amorphous In-Ga-Zn oxide (In:Ga:Zn = 1:1:4), Zn atom (bonded to 4 O; 3.37 Å from the defect) at an O vacancy (charge 0; the missing O was bonded to 3 Zn; nearest metals Zn at 1.6 Å, Zn at 1.7 Å, Zn at 2.1 Å, Zn at 3.0 Å and Zn at 3.0 Å) by DFT (r2SCAN) (remark: such values missed their lab check; a learned potential made the glass) → quadrupole coupling C_Q of ⁶⁷Zn -16.1 MHz, field-gradient asymmetry η 0.32
amorphous indium-zinc oxide (5:1 In:Zn), Zn atom (bonded to 4 O; 3.72 Å from the defect) at an O vacancy holding one H (charge +1; as H on metal; the missing O was bonded to 4 In; nearest metals In at 2.0 Å, In at 2.3 Å, In at 2.5 Å, In at 2.9 Å and Zn at 3.4 Å) by HSE06 on r2SCAN geometries (remark: such values missed their lab check; a learned potential made the glass) → quadrupole coupling C_Q of ⁶⁷Zn -23.2 MHz
amorphous indium-zinc oxide (2:1 In:Zn), Zn atom (bonded to 5 O at 2.01 to 2.39 Å), defect-free, quenched sample 4 by DFT (r2SCAN) (remark: such values missed their lab check; a learned potential made the glass) → quadrupole coupling C_Q of ⁶⁷Zn -10.3 MHz, field-gradient asymmetry η 0.88
amorphous gallium-zinc oxide (1:5 Ga:Zn), Zn atom (bonded to 4 O; 2.28 Å from the defect) at an O vacancy holding one H (charge +1; as H on metal; the missing O was bonded to 5 Zn; nearest metals Zn at 1.9 Å, Zn at 2.3 Å, Zn at 2.3 Å, Zn at 2.4 Å and Zn at 2.7 Å) by DFT (r2SCAN) (remark: such values missed their lab check; a learned potential made the glass) → quadrupole coupling C_Q of ⁶⁷Zn 14.4 MHz, field-gradient asymmetry η 0.77
amorphous phase of In-Ga-Zn-O with 3:1:1 cation stoichiometry, Zn atom (bonded to 4 O; 3.75 Å from the defect) at an O vacancy (charge 0; the missing O was bonded to 1 In and 2 Ga; nearest metals In at 1.4 Å, Ga at 1.8 Å, Ga at 2.3 Å, In at 3.5 Å and In at 3.5 Å) by HSE06 on r2SCAN geometries (remark: such values missed their lab check; a learned potential made the glass; it may ionize in a larger cell) → quadrupole coupling C_Q of ⁶⁷Zn 20.8 MHz
amorphous indium-zinc oxide (1:5 In:Zn), Zn atom (neighbours O at 1.92, 1.95, 1.97 and 2.13 Å; nearest metal Zn at 2.94 Å; 2.45 Å from the defect) at interstitial H (charge +1; as a hydroxyl; nearest metals Zn at 2.4 Å, Zn at 2.4 Å, Zn at 2.5 Å, Zn at 2.8 Å and Zn at 2.8 Å) by DFT (r2SCAN) (remark: such values missed their lab check; a learned potential made the glass) → quadrupole coupling C_Q of ⁶⁷Zn -20.7 MHz, field-gradient asymmetry η 0.70
amorphous gallium-zinc oxide (1:1 Ga:Zn), Zn atom (bonded to 4 O; 2.94 Å from the defect) at interstitial H (charge +1; as a hydroxyl; nearest metals Ga at 2.4 Å, Ga at 2.5 Å, Ga at 2.6 Å, Zn at 2.9 Å and Zn at 3.1 Å) by DFT (r2SCAN) (remark: such values missed their lab check; a learned potential made the glass; includes a lasting rearrangement of the glass) → quadrupole coupling C_Q of ⁶⁷Zn 13.5 MHz, field-gradient asymmetry η 0.24
amorphous phase of In-Ga-Zn-O with 1:3:6 cation stoichiometry, Zn atom (bonded to 4 O; 3.43 Å from the defect) at interstitial H (charge +1; as a hydroxyl; nearest metals Ga at 2.4 Å, Ga at 2.5 Å, Zn at 2.6 Å, Zn at 2.7 Å and Ga at 2.9 Å) by DFT (r2SCAN) (remark: such values missed their lab check; a learned potential made the glass) → quadrupole coupling C_Q of ⁶⁷Zn -15.0 MHz, field-gradient asymmetry η 0.42
amorphous In-Ga-Zn oxide (In:Ga:Zn = 1:3:2), Zn atom (neighbours O at 1.97, 1.98 and 1.99 Å; H at 1.68 Å; nearest metal Ga at 2.89 Å; 1.68 Å from the defect) at interstitial H (charge -1; as H on metal; nearest metals Zn at 1.7 Å, Zn at 1.7 Å, Ga at 2.6 Å, Ga at 3.0 Å and Zn at 3.6 Å) by HSE06 on r2SCAN geometries (remark: such values missed their lab check; a learned potential made the glass; usually not the lowest form at this charge) → quadrupole coupling C_Q of ⁶⁷Zn 20.4 MHz, field-gradient asymmetry η 0.51
amorphous Ga-Zn oxide (Ga:Zn = 2:1), Zn atom (bonded to 4 O at 1.90 to 1.97 Å), defect-free, quenched sample 8 by DFT (r2SCAN) (remark: such values missed their lab check; a learned potential made the glass) → quadrupole coupling C_Q of ⁶⁷Zn 19.0 MHz, field-gradient asymmetry η 0.18
amorphous phase of In-Ga-Zn-O with 1:1:2 cation stoichiometry, Zn atom (bonded to 4 O; 2.41 Å from the defect) at interstitial H (charge -1; as a hydroxyl; nearest metals Zn at 2.2 Å, In at 2.4 Å, Zn at 2.4 Å, Zn at 2.7 Å and Zn at 3.0 Å) by HSE06 on r2SCAN geometries (remark: such values missed their lab check; a learned potential made the glass; it may ionize in a larger cell; metals trap two of the electrons, and in HSE06 such forms are almost never as stable as charge +1) → quadrupole coupling C_Q of ⁶⁷Zn 23.9 MHz
amorphous phase of In-Ga-Zn-O with 4:2:3 cation stoichiometry, Zn atom (bonded to 4 O; 2.43 Å from the defect) at interstitial H (charge -1; as a hydroxyl; nearest metals Zn at 2.4 Å, In at 2.7 Å, In at 2.8 Å, In at 2.8 Å and Ga at 3.4 Å) by DFT (r2SCAN) (remark: such values missed their lab check; a learned potential made the glass; it may ionize in a larger cell; metals trap two of the electrons, and in HSE06 such forms are almost never as stable as charge +1; includes a lasting rearrangement of the glass) → quadrupole coupling C_Q of ⁶⁷Zn 23.7 MHz, field-gradient asymmetry η 0.31
amorphous indium-zinc oxide (1:3 In:Zn), Zn atom (bonded to 4 O at 1.89 to 2.08 Å) (the lower in coupling of 2 such), defect-free, quenched sample 6 by DFT (r2SCAN) (remark: such values missed their lab check; a learned potential made the glass) → quadrupole coupling C_Q of ⁶⁷Zn -24.1 MHz, field-gradient asymmetry η 0.42
amorphous Ga-Zn oxide (Ga:Zn = 5:1), Zn atom (bonded to 4 O; 3.86 Å from the defect) at an O vacancy holding two H (charge 0; as two H on metals; the missing O was bonded to 3 Ga; nearest metals Ga at 1.9 Å, Ga at 2.1 Å, Ga at 2.6 Å, Ga at 3.0 Å and Ga at 3.4 Å) by HSE06 on r2SCAN geometries (remark: such values missed their lab check; a learned potential made the glass; the sign means little, as η is near 1) → quadrupole coupling C_Q of ⁶⁷Zn -21.4 MHz
amorphous indium-zinc oxide (1:2 In:Zn), Zn atom (bonded to 4 O; 3.48 Å from the defect) at an O vacancy holding one H (charge -1; as H on metal; the missing O was bonded to 4 Zn; nearest metals Zn at 1.6 Å, Zn at 1.6 Å, Zn at 1.8 Å, Zn at 2.1 Å and Zn at 3.3 Å) by DFT (r2SCAN) (remark: such values missed their lab check; a learned potential made the glass; it may ionize in a larger cell; metals trap two of the electrons, and in HSE06 such forms are almost never as stable as charge +1; the sign means little, as η is near 1) → quadrupole coupling C_Q of ⁶⁷Zn 17.4 MHz, field-gradient asymmetry η 0.97
amorphous phase of In-Ga-Zn-O with 2:3:1 cation stoichiometry, Zn atom (bonded to 4 O and 1 H; to 4 O without the defect; 1.92 Å from the defect) at an O vacancy holding one H (charge +1; as H on metal; the missing O was bonded to 1 In, 1 Ga and 1 Zn; nearest metals In at 1.7 Å, Zn at 2.1 Å, Ga at 2.4 Å, In at 3.2 Å and In at 3.4 Å) by LAK on r2SCAN geometries (remark: such values missed their lab check; a learned potential made the glass; includes a lasting rearrangement of the glass) → quadrupole coupling C_Q of ⁶⁷Zn 13.6 MHz
amorphous indium-zinc oxide (1:1 In:Zn), Zn atom (bonded to 4 O; 1.99 Å from the defect) at an O vacancy (charge +2; the missing O was bonded to 1 In and 2 Zn; nearest metals Zn at 2.0 Å, Zn at 2.1 Å, In at 2.2 Å, Zn at 3.4 Å and Zn at 3.6 Å) by LAK on r2SCAN geometries (remark: such values missed their lab check; a learned potential made the glass) → quadrupole coupling C_Q of ⁶⁷Zn 13.6 MHz
amorphous phase of In-Ga-Zn-O with 1:4:1 cation stoichiometry, Zn atom (bonded to 4 O; 3.71 Å from the defect) at interstitial H (charge -1; as H on metal; nearest metals Ga at 1.6 Å, Ga at 1.6 Å, Ga at 2.5 Å, Ga at 3.1 Å and Ga at 3.3 Å) by HSE06 on r2SCAN geometries (remark: such values missed their lab check; a learned potential made the glass; usually not the lowest form at this charge; includes a lasting rearrangement of the glass) → quadrupole coupling C_Q of ⁶⁷Zn -25.0 MHz
amorphous phase of In-Ga-Zn-O with 2:1:2 cation stoichiometry, Zn atom (bonded to 5 O; 4.00 Å from the defect) at an O vacancy holding one H (charge -1; as H on metal; the missing O was bonded to 1 In, 1 Ga and 1 Zn; nearest metals Ga at 1.8 Å, Zn at 1.9 Å, Zn at 2.5 Å, In at 2.7 Å and Ga at 3.6 Å) by DFT (r2SCAN) (remark: such values missed their lab check; a learned potential made the glass; it may ionize in a larger cell; metals trap two of the electrons, and in HSE06 such forms are almost never as stable as charge +1) → quadrupole coupling C_Q of ⁶⁷Zn 16.6 MHz, field-gradient asymmetry η 0.53
amorphous phase of In-Ga-Zn-O with 5:1:6 cation stoichiometry, Zn atom (bonded to 4 O; 3.05 Å from the defect) at an O vacancy holding one H (charge +1; as H on metal; the missing O was bonded to 2 In and 2 Zn; nearest metals Zn at 1.7 Å, In at 2.0 Å, In at 2.6 Å, Zn at 2.8 Å and Zn at 3.0 Å) by HSE06 on r2SCAN geometries (remark: such values missed their lab check; a learned potential made the glass) → quadrupole coupling C_Q of ⁶⁷Zn 13.6 MHz
amorphous phase of In-Ga-Zn-O with 10:1:1 cation stoichiometry, Zn atom (bonded to 4 O; 3.25 Å from the defect) at interstitial H (charge +1; as a hydroxyl; nearest metals Ga at 2.4 Å, In at 2.6 Å, In at 2.8 Å, In at 2.9 Å and Zn at 3.2 Å) by DFT (r2SCAN) (remark: such values missed their lab check; a learned potential made the glass; includes a lasting rearrangement of the glass) → quadrupole coupling C_Q of ⁶⁷Zn 17.4 MHz, field-gradient asymmetry η 0.66
amorphous phase of In-Ga-Zn-O with 5:1:3 cation stoichiometry, Zn atom (neighbours O at 1.99, 2.07, 2.21 and 2.22 Å; H at 1.67 Å; nearest metal Zn at 3.06 Å; 1.67 Å from the defect) at an O vacancy holding one H (charge -1; as H on metal; the missing O was bonded to 2 In, 1 Ga and 1 Zn; nearest metals Ga at 1.8 Å, In at 2.1 Å, In at 2.2 Å, Zn at 2.2 Å and In at 3.5 Å) by LAK on r2SCAN geometries (remark: such values missed their lab check; a learned potential made the glass; it may ionize in a larger cell; metals trap two of the electrons, and in HSE06 such forms are almost never as stable as charge +1; the sign means little, as η is near 1) → quadrupole coupling C_Q of ⁶⁷Zn 9.4 MHz, field-gradient asymmetry η 0.93
amorphous phase of In-Ga-Zn-O with 2:1:3 cation stoichiometry, Zn atom (bonded to 4 O; 2.63 Å from the defect) at an O vacancy (charge 0; the missing O was bonded to 2 In and 1 Zn; nearest metals In at 2.0 Å, Zn at 2.3 Å, In at 2.6 Å, Zn at 2.6 Å and In at 3.0 Å) by HSE06 on r2SCAN geometries (remark: such values missed their lab check; a learned potential made the glass; it may ionize in a larger cell) → quadrupole coupling C_Q of ⁶⁷Zn 17.2 MHz
amorphous In-Ga-Zn oxide (In:Ga:Zn = 1:2:1), Zn atom (bonded to 4 O; 2.29 Å from the defect) at an O vacancy holding two H (charge +2; as one H on metal and a hydroxyl; the missing O was bonded to 2 Ga and 1 Zn; nearest metals Ga at 1.6 Å, Zn at 2.7 Å, Ga at 2.8 Å, Ga at 2.8 Å and Ga at 3.1 Å) by LAK on r2SCAN geometries (remark: such values missed their lab check; a learned potential made the glass; the sign means little, as η is near 1) → quadrupole coupling C_Q of ⁶⁷Zn -28.8 MHz